Calculated properties

When YLuH2O2S2 in Pm, monoclinic (+1.2% equibiaxial strain in (001)) is calculated with r²SCAN, the mean electron mass is 1.35 electron masses.